According to PET-OMAD-S (machine-learned potential), TaZr₃Si₂Ge₂ in Fmmm (remark: doubtful: the cell and its end members may not have kept one structure) has a Zr₂SiGe–Ta₂SiGe mixing energy (Pmmm endmembers as reference) of 12.84 meV/atom.